Q: What does PBE give for Ca2InTaO6 (P4/mmm)?
A: The calculated lowest direct bandgap is 2.838 eV.

Task: estimate the revPBE result for ordered AlAs₀.₅Sb₀.₅ (No. 156) (-2% biaxial strain parallel to (0001)).
Answer: calculated lowest direct bandgap 0.473 eV